Crystal	Space group	Case	Theory	Remark	Result
Al3As4Ga	R3m, rhombohedral	-	r2SCAN meta-GGA	-	softest optical mode frequency at q = 0 (negative if unstable) 57.47 1/cm; average κ_L at 300 K 47.39 W/(m·K); lattice contribution to the thermal conductivity normal to the c axis at 300 K 54.48 W/(m·K); isotopically pure lattice thermal conductivity κ_pure at 300 K, averaged over x, y and z 47.89 W/(m·K)
FeGaSi	F-43m, cubic	same cell size and shape as FeGaGe	r2SCAN meta-GGA	-	spin polarisation of the electronic states near the Fermi level -19.90 %; largest single-site spin moment (m_max) 1.974 Bohr magnetons
K2NiF4-type F4MgRb2	I4/mmm, tetragonal	ε_[100] = +1%, uniaxial	HSE06 hybrid DFT	-	calculated electronic band gap 8.4 eV
Li2HfCl6	R-3	-	r2SCAN+rVV10	doubtful	average electron effective mass 2.92 m_e
Ca4F4SeTe	Cmmm, orthorhombic	(001) plane strained biaxially by +3%, remaining dimensions unchanged	PET-OMAD-S (machine-learned potential)	-	E_strained − E_unstrained 12.05 meV/atom; mean in-plane stress σ_∥ (positive = tensile) 3.263 GPa
AgN2P	I-42d, tetragonal	8 GPa	r2SCAN meta-GGA	-	static dielectric constant κ 10
Al2In3P2Sb3	R3m, rhombohedral	(0001) biaxial strain, ε = -1.5%	SevenNet-0 (machine-learned potential)	-	softest optical mode frequency at q = 0 (negative if unstable) 26.13 1/cm
BaSr	Pmmn	-	HSE06 hybrid DFT	doubtful: it includes the strain energy of another functional's geometry	formation enthalpy 0.0 eV atom⁻¹
Zn2SSe	I-42d	+1% biaxial strain in the (110) plane, other dimensions held	HSE06 hybrid DFT	-	calculated electronic band gap 2.7 eV
Hg3Se7Zn4	R3, rhombohedral	-	DFT (PBEsol)	-	volume per atom 25 A^3/atom
N2Sc3	C2/m, monoclinic	-	DFT (PBEsol)	-	near-Fermi-level density of states (DOS, window half-width ≈ 0.4 eV) 0.362 states/eV per atom
Ca3YAl8	P3m1	-	r2SCAN meta-GGA	-	formation enthalpy -0.4 eV atom⁻¹